Calculated properties

- Si2N2O (Cmc21), N on O's site, charge +1, Cs symmetry, atom: the defect's N, with 2 Si as neighbours: r²SCAN angle between two N–Si bonds at the central nitrogen atom 159 °